Calculated properties

antipolar orthorhombic (Pbca) ZrO2 with Al on 12.5% of the cation sites and compensating vacancies on 3.12% of the O sites, with the dopants filling adjacent cation planes in turn, normal to the polar phase's c axis, stress-free, Zr28Al4O62 cell / HSE06 on r2SCAN+rVV10 geometries (remark: not checked against measurements; the polar phase is strongly distorted) / offset of the highest occupied level from that of the polar Pca2_1 phase, aligned at the anions 0.01 eV / ΔE<sub>CBM</sub> vs polar Pca21 phase (anion alignment) -0.06 eV
Eu-doped m-ZrO<sub>2</sub> (P21/c), 6.25 cat% Eu, with 1.56% compensating O vacancies, unstressed, disorder represented by a single Zr<sub>30</sub>Eu<sub>2</sub>O<sub>63</sub> quasirandom cell / HSE06 on r2SCAN+rVV10 geometries (remark: not checked against measurements; 4f levels left out) / offset of the highest occupied level from that of the polar Pca2_1 phase, aligned at the anions 0.01 eV / ΔE<sub>CBM</sub> vs polar Pca21 phase (anion alignment) 0.14 eV
nonpolar orthorhombic Pbcn polymorph of HfO<sub>2</sub> in which Y occupies 3.12% of the metal positions and H occupies 1.56% of the anion positions, unstressed, disorder represented by a single Hf<sub>31</sub>YO<sub>63</sub>H quasirandom cell / HSE06 on r2SCAN+rVV10 geometries (remark: not checked against measurements) / offset of the highest occupied level from that of the polar Pca2_1 phase, aligned at the anions -0.34 eV / ΔE<sub>CBM</sub> vs polar Pca21 phase (anion alignment) 0.12 eV
12.5 cat.% Y-doped tetragonal (P42/nmc) HfO<sub>2</sub> with charge-compensating vacancies on 3.12% of the oxygen sites and the dopants filling consecutive cation planes perpendicular to the c axis of the polar phase, unstrained Hf<sub>28</sub>Y<sub>4</sub>O<sub>62</sub> supercell / HSE06 on r2SCAN+rVV10 geometries (remark: not checked against measurements; a more distorted form of the stress-free polar phase is lower; the tetragonal cell is distorted, and is tetragonal only on average) / offset of the highest occupied level from that of the polar Pca2_1 phase, aligned at the anions -0.10 eV / ΔE<sub>CBM</sub> vs polar Pca21 phase (anion alignment) 0.87 eV
non-polar orthorhombic (Pbcn) HfO2 with Sc on 6.25% of the cation sites and H on 3.12% of the anion sites, stress-free, one quasi-random Hf30Sc2O62H2 cell / HSE06 on r2SCAN+rVV10 geometries (remark: not checked against measurements) / offset of the highest occupied level from that of the polar Pca2_1 phase, aligned at the anions -0.35 eV / ΔE<sub>CBM</sub> vs polar Pca21 phase (anion alignment) 0.07 eV
antipolar o-Hf<sub>0.5</sub>Zr<sub>0.5</sub>O<sub>2</sub> (Pbca) with 6.25% of cation sites occupied by Ge and 6.25% by Ti, unstressed, disorder represented by a single Hf<sub>14</sub>Zr<sub>14</sub>Ge<sub>2</sub>Ti<sub>2</sub>O<sub>64</sub> quasirandom cell / HSE06 on r2SCAN+rVV10 geometries (remark: not checked against measurements) / offset of the highest occupied level from that of the polar Pca2_1 phase, aligned at the anions 0.12 eV / ΔE<sub>CBM</sub> vs polar Pca21 phase (anion alignment) -0.10 eV
antipolar o-HfO<sub>2</sub> (Pbca) with 6.25% of cation sites occupied by Si and 6.25% by Ce, unstressed, disorder represented by a single Hf<sub>28</sub>Si<sub>2</sub>Ce<sub>2</sub>O<sub>64</sub> quasirandom cell / HSE06 on r2SCAN+rVV10 geometries (remark: not checked against measurements) / offset of the highest occupied level from that of the polar Pca2_1 phase, aligned at the anions 0.27 eV / ΔE<sub>CBM</sub> vs polar Pca21 phase (anion alignment) -0.08 eV
antipolar o-Hf<sub>0.5</sub>Zr<sub>0.5</sub>O<sub>2</sub> (Pbca) with 6.25% of cation sites occupied by Sr and 6.25% by W, unstressed, disorder represented by a single Hf<sub>14</sub>Zr<sub>14</sub>Sr<sub>2</sub>W<sub>2</sub>O<sub>64</sub> quasirandom cell / HSE06 on r2SCAN+rVV10 geometries (remark: not checked against measurements) / offset of the highest occupied level from that of the polar Pca2_1 phase, aligned at the anions 0.08 eV / ΔE<sub>CBM</sub> vs polar Pca21 phase (anion alignment) -0.12 eV